First-principles data

formula; space group; system; functional; result; experimental value
zinc-blende GaAs; F-43m; -; HSE06@PBE; calculated E_g 1.24 eV; band gap = 1.4 eV (cubic, 298 K)
2H-SiGe; -; +2% uniaxial strain along [1-100]; HSE06@PBE; calculated minimum vertical band gap 0.723 eV; -
Cd3Zn3SSe5; P3m1; -; Stillinger-Weber (force field); bulk modulus K 65 GPa; -
InBiSnTe4; -; 2D form, +1.5% biaxial strain in its plane; DFT-PBEsol; conduction-band effective mass 0.25 m_0; -